{"compound": "α-quartz germania", "space_group": "P3_121", "system": "interstitial H paired with a Hf-for-Ge substitution, charge +1, C1 symmetry, atom: the defect's H, with 1 O as neighbours", "method": "DFT-r2SCAN", "H...O separation to the closest acceptor toward which the O-H bond is directed [angstrom]": 1.62, "O···O distance to the nearest acceptor that the O–H bond points toward [angstrom]": 2.62, "∠O–H···O (nearest acceptor faced by O–H) [°]": 170}
{"compound": "theta-aluminum oxide", "system": "interstitial H paired with a Mg-for-Al substitution, charge 0, C1 symmetry, atom: the defect's H, with 1 O as neighbours", "method": "DFT-r2SCAN", "H...O separation to the closest acceptor toward which the O-H bond is directed [angstrom]": 1.79, "O···O distance to the nearest acceptor that the O–H bond points toward [angstrom]": 2.74, "∠O–H···O (nearest acceptor faced by O–H) [°]": 162}